First-principles data

Ca3Rh2 in R-3 by r²SCAN => mean Bader basin volume (Ca) 15.6 Å³, mean Bader basin volume (Rh) 37.0 Å³
CsPb₂GaF₈ in P1̄, No. 2 by r²SCAN => mean Bader basin volume (Cs) 33.0 Å³, mean Bader basin volume (Pb) 22.4 Å³, mean Bader basin volume (Ga) 6.5 Å³, mean Bader basin volume (F) 14.9 Å³